Task: estimate the DFT-HSE06 result for C14H18O12S2Zn (010) in No. 2 (terminated by H (out of H3O) over O, H, H2O (out of H3O) and H, from the bulk band edges).
Answer: E_vac − E_CBM 2.1 eV